Task: estimate the MACE-MPA-0 (machine-learned potential) result for La4Pt4SbAs3 (Imm2) (remark: doubtful: the cell and its end members may not have kept one structure).
Answer: mixing energy relative to LaPtAs and LaPtSb in the P63/mmc structure 6.870 meV atom⁻¹